amorphous Ga2O3, Ga atom (bonded to 5 O; 3.79 Å from the defect) at interstitial H (charge +1; as a hydroxyl; nearest metals Ga at 2.3 Å, Ga at 2.4 Å, Ga at 2.7 Å, Ga at 2.7 Å and Ga at 3.0 Å) by HSE06 on r2SCAN geometries (remark: such values missed their lab check; a learned potential made the glass; the sign means little, as η is near 1) → quadrupole coupling C_Q of ⁷¹Ga -20.9 MHz